HSE06 hybrid DFT run on cubic Sr2GeO4 (Fd-3m, cubic) finished: theoretical lowest direct bandgap = 3.30 eV, ρ = 4.98 g/cm3, ΔE vs. competing phases = 252 meV per atom
HSE06 hybrid DFT run on monoclinic Sr2GeTe2S2 (P21/m, monoclinic) finished: theoretical lowest direct bandgap = 1.40 eV